First-principles data

r²SCAN gives Cs8 S2 Se1 Te1 in #12 a G_Hill of 4.81 GPa, a VRH-averaged elastic modulus E of 12.89 GPa, an alloy formation enthalpy from the R-3m parent compounds Cs4SSe and Cs4STe of 1.381 meV atom⁻¹, a Voigt-Reuss-Hill Poisson ratio ν_VRH of 0.341, an aggregate compressional wave velocity V_P of 2.323 km s⁻¹ and a polycrystalline transverse sound velocity of 1.142 km s⁻¹. GGA-PBEsol predicts that Hg2 S4 Si1 in #121 has a G_Hill of 14.83 GPa, a VRH-averaged elastic modulus E of 39.01 GPa, an elastic stiffness c11 of 46.06 GPa, an elastic stiffness c12 of 24.35 GPa and an elastic stiffness c13 of 32.13 GPa. MACE-MPA-0 (machine-learned potential) gives tantalum niobium vanadium nitride (TaNb2VN4) in #187 a G_Hill of 138.8 GPa, a VRH-averaged elastic modulus E of 366.6 GPa, an elastic stiffness c11 of 566.8 GPa, an elastic stiffness c12 of 218.5 GPa, an elastic stiffness c13 of 206.1 GPa and an elastic stiffness c33 of 668.2 GPa. GGA-PBEsol gives Al3 As1 B1 P3 in #8 a G_Hill of 54.18 GPa, a VRH-averaged elastic modulus E of 136.3 GPa, a max. Γ phonon freq. (computed cell) of 675.4 cm^-1, an alloy formation enthalpy from the Cm parent compounds Al3BAs4 and Al3BP4 of -24.72 meV atom⁻¹, a Voigt-Reuss-Hill Poisson ratio ν_VRH of 0.258 and a H_V (empirical estimate) of 8.181 GPa. PET-OMat-S+D3(BJ) (machine-learned potential) predicts that Sb2 Se2 Te1 in #12 has a G_Hill of 17.86 GPa, a VRH-averaged elastic modulus E of 45.71 GPa, a max. Γ phonon freq. (computed cell) of 191.5 cm^-1, an alloy formation enthalpy from the R-3m parent compounds Sb2Te3 and Sb2Se3 of -8.861 meV atom⁻¹, a Voigt-Reuss-Hill Poisson ratio ν_VRH of 0.280 and an aggregate compressional wave velocity V_P of 3.062 km s⁻¹. MACE-MPA-0 (machine-learned potential) gives magnesium manganese silicide (MgMnSi) in #129 a G_Hill of 45.15 GPa, a VRH-averaged elastic modulus E of 114.5 GPa, an elastic stiffness c11 of 127.9 GPa, an elastic stiffness c12 of 57.71 GPa, an elastic stiffness c13 of 58.68 GPa and an elastic stiffness c33 of 133.5 GPa. PET-OMat-S (machine-learned potential) gives Mg2ZnHg7S6Se4 in C2 a G_Hill of 16.38 GPa, a VRH-averaged elastic modulus E of 44.12 GPa, a max. Γ phonon freq. (computed cell) of 296.1 cm^-1, an alloy formation enthalpy from the I-4m2 parent compounds MgZn4S3Se2 and MgHg4S3Se2 of 0.680 meV atom⁻¹, a Voigt-Reuss-Hill Poisson ratio ν_VRH of 0.347 and an aggregate compressional wave velocity V_P of 3.344 km s⁻¹. PET-OMat-S (machine-learned potential) predicts that the Ni-Ag-Zn compound NiAgZn4 in #12 has a G_Hill of 24.49 GPa, a VRH-averaged elastic modulus E of 67.79 GPa, a Voigt-Reuss-Hill Poisson ratio ν_VRH of 0.384, an aggregate compressional wave velocity V_P of 3.962 km s⁻¹, a polycrystalline transverse sound velocity of 1.720 km s⁻¹ and a Debye temperature from elastic constants of 238.2 K. MACE-MPA-0 (machine-learned potential) predicts that the Y-Rh-Au compound Y3Rh2Au3 in #189 has a G_Hill of 35.61 GPa, a VRH-averaged elastic modulus E of 95.08 GPa, an elastic stiffness c11 of 151.7 GPa, an elastic stiffness c12 of 77.60 GPa, an elastic stiffness c13 of 73.67 GPa and an elastic stiffness c33 of 118.7 GPa. PET-OMat-S (machine-learned potential) predicts that the La-Zn-Ga compound LaZnGa3 in #11 has a G_Hill of 29.22 GPa, a VRH-averaged elastic modulus E of 75.60 GPa, a Voigt-Reuss-Hill Poisson ratio ν_VRH of 0.294, an aggregate compressional wave velocity V_P of 3.858 km s⁻¹, a polycrystalline transverse sound velocity of 2.085 km s⁻¹ and a Debye temperature from elastic constants of 253.4 K. EAM (force field) predicts that the Zr-Ta-W compound ZrTaW4 in #186 has a G_Hill of 98.18 GPa, a VRH-averaged elastic modulus E of 257.5 GPa, a max. Γ phonon freq. (computed cell) of 263.0 cm^-1, an alloy formation enthalpy from the P63/mmc parent compounds TaW2 and ZrW2 of -22.16 meV atom⁻¹, a Voigt-Reuss-Hill Poisson ratio ν_VRH of 0.311 and an aggregate compressional wave velocity V_P of 4.829 km s⁻¹. SevenNet-l3i5 (machine-learned potential) gives BaPtAuBiSb in P21/m a G_Hill of 12.27 GPa, a VRH-averaged elastic modulus E of 34.47 GPa, a Voigt-Reuss-Hill Poisson ratio ν_VRH of 0.405, an aggregate compressional wave velocity V_P of 2.709 km s⁻¹, a polycrystalline transverse sound velocity of 1.082 km s⁻¹ and a Debye temperature from elastic constants of 121.3 K. PET-OMat-S (machine-learned potential) predicts that zinc tungsten molybdenum nitride (Zn2WMoN4) in #187 has a G_Hill of 67.01 GPa, a VRH-averaged elastic modulus E of 185.6 GPa, an elastic stiffness c11 of 486.3 GPa, an elastic stiffness c12 of 229.7 GPa, an elastic stiffness c13 of 126.4 GPa and an elastic stiffness c33 of 483.1 GPa. PET-OMAD-S (machine-learned potential) predicts that YSc2N3 in Pmmn has a G_Hill of 142.6 GPa, a VRH-averaged elastic modulus E of 339.9 GPa, a Voigt-Reuss-Hill Poisson ratio ν_VRH of 0.191, an aggregate compressional wave velocity V_P of 8.638 km s⁻¹, a polycrystalline transverse sound velocity of 5.336 km s⁻¹ and a Debye temperature from elastic constants of 761.1 K. MACE-MPA-0 (machine-learned potential) predicts that ordered In0.75Ga0.25N in #121 has a G_Hill of 56.22 GPa, a VRH-averaged elastic modulus E of 147.1 GPa, an elastic stiffness c11 of 171.9 GPa, an elastic stiffness c12 of 105.5 GPa, an elastic stiffness c13 of 105.7 GPa and an elastic stiffness c33 of 171.8 GPa. SevenNet-0 (machine-learned potential) predicts that As2 Ni4 Sb2 Zr3 in #121 has a G_Hill of 43.50 GPa, a VRH-averaged elastic modulus E of 116.1 GPa, an elastic stiffness c11 of 194.6 GPa, an elastic stiffness c12 of 83.22 GPa, an elastic stiffness c13 of 82.27 GPa and an elastic stiffness c33 of 171.7 GPa. When Y2O3 (Ia-3) is measured, the shear modulus is 69.6 GPa (ceramic, 298 K, extrapolated to zero porosity) and the Young's modulus is 170 GPa (ceramic). GGA-PBEsol predicts that yttrium oxide (Y2O3) in #167 has a G_Hill of 64.67 GPa, a VRH-averaged elastic modulus E of 169.2 GPa, an elastic stiffness c11 of 269.8 GPa, an elastic stiffness c12 of 136.8 GPa, an elastic stiffness c13 of 94.69 GPa and an elastic stiffness c33 of 177.3 GPa. LDA predicts that cesium rubidium osmium oxide (CsRbOsO4) in #82 has a G_Hill of 2.30 GPa, a VRH-averaged elastic modulus E of 6.63 GPa, a max. Γ phonon freq. (computed cell) of 900.6 cm^-1, a Voigt-Reuss-Hill Poisson ratio ν_VRH of 0.443, an aggregate compressional wave velocity V_P of 2.200 km s⁻¹ and a polycrystalline transverse sound velocity of 0.702 km s⁻¹. EAM (force field) gives the Mg-Zr-Pt-Ag compound MgZrPtAg in #216 a G_Hill of 34.74 GPa, a VRH-averaged elastic modulus E of 96.53 GPa, an elastic stiffness c11 of 160.7 GPa, an elastic stiffness c12 of 138.2 GPa, an elastic stiffness c44 of 70.46 GPa and a Voigt-Reuss-Hill Poisson ratio ν_VRH of 0.390. GAM gives rock-salt CaTe a G_Hill of 21.25 GPa, a VRH-averaged elastic modulus E of 52.41 GPa, an elastic stiffness c11 of 66.32 GPa, an elastic stiffness c12 of 15.99 GPa, an elastic stiffness c44 of 18.97 GPa and a Voigt-Reuss-Hill Poisson ratio ν_VRH of 0.233. MACE-MPA-0 (machine-learned potential) predicts that the Ni-Ag-Al compound NiAgAl2 in #123 has a G_Hill of 36.91 GPa, a VRH-averaged elastic modulus E of 99.50 GPa, an elastic stiffness c11 of 163.9 GPa, an elastic stiffness c12 of 89.80 GPa, an elastic stiffness c13 of 96.19 GPa and an elastic stiffness c33 of 111.6 GPa. GGA-PBEsol predicts that InGa3P3Sb in P3m1 has a G_Hill of 35.85 GPa, a VRH-averaged elastic modulus E of 91.27 GPa, an elastic stiffness c11 of 116.0 GPa, an elastic stiffness c12 of 48.53 GPa, an elastic stiffness c13 of 32.00 GPa and an elastic stiffness c33 of 146.4 GPa. MACE-MPA-0 (machine-learned potential) gives the Ir-Rh-Co-Ni compound IrRh2Co2Ni3 in #69 a G_Hill of 119.0 GPa, a VRH-averaged elastic modulus E of 305.7 GPa, a max. Γ phonon freq. (computed cell) of 259.2 cm^-1, an alloy formation enthalpy from the I4/mmm parent compounds IrRh2Ni5 and IrRh2Co5 of 2.455 meV atom⁻¹, a Voigt-Reuss-Hill Poisson ratio ν_VRH of 0.285 and an aggregate compressional wave velocity V_P of 5.854 km s⁻¹. EAM (force field) gives the Co-Pt-Ni compound Co2PtNi in #139 a G_Hill of 57.87 GPa, a VRH-averaged elastic modulus E of 158.1 GPa, an elastic stiffness c11 of 232.4 GPa, an elastic stiffness c12 of 174.5 GPa, an elastic stiffness c13 of 177.5 GPa and an elastic stiffness c33 of 242.0 GPa.